DFT results

compound, symmetry, system, functional, remark, result, experiment
zinc-blende CdSe, #216, -1% equibiaxial strain in (001), bond-order (force field), without LO-TO splitting, highest zone-center phonon frequency 231 cm-1, "unstrained CdSe (zincblende, F-43m): zone-centre TO phonon 169 cm⁻¹ (300 K)"
L21 MnCo2Ti, -, -, DFT-PBE, doubtful, mean Fermi velocity 2.852 10⁵ m/s, -
beta-SnSe, Cmcm, -1% biaxial strain in the (010) plane, DFT (LDA), -, "energy relative to the unstrained cell 1.981 meV/atom; mean in-plane stress, positive in tension -1.318 GPa", -
orthorhombic ordered W0.5Mo0.5N, #25, uniaxially strained by +1.5% along [010], DFT-r2SCAN, without LO-TO splitting, highest zone-center phonon frequency 588 cm-1, -
Ni2SiO4, Fd-3m, -, AM05, -, net magnetic moment 0.57 μB/atom, -
rhombohedral ordered In0.5Ga0.5Se, #160, uniaxially strained by +4.5% along [1-100], DFT (LDA), -, "energy relative to the unstrained cell 11.00 meV/atom; uniaxial stress, positive in tension 3.002 GPa", -
rhombohedral ordered Sn0.5Ge0.25Si0.25, #160, +2.4% equibiaxial strain in (0001), DFT (LDA), -, "energy relative to the unstrained cell 12.26 meV/atom; mean in-plane stress, positive in tension 2.925 GPa", -
WVN2, P3m1, -, DFT (LDA), -, calculated band gap 0.00 eV, -
orthorhombic zinc iron aluminum oxide ZnFeAlO4, #74, -, PBE+U, -, volume 10.4 Å³/atom, -
hexagonal CdCaAsCl, #187, -, DFT-PBE, doubtful, elastic constant C44 10.51 GPa; Poisson's ratio (Hill average) 0.347; longitudinal speed of sound in a polycrystal 3.866 km/s; transverse speed of sound in a polycrystal 1.871 km/s; elastic Debye temperature 201.9 K, -
monoclinic ordered Ga0.875Al0.125As, #8, "+2% biaxial strain in (100), no Poisson relaxation", DFT-PBE, -, "mean in-plane stress, positive in tension 2.791 GPa", -
tetragonal ordered Zr0.5Ti0.5N, #123, -, DFT-PBEsol, -, formation energy -1.85 eV/atom, -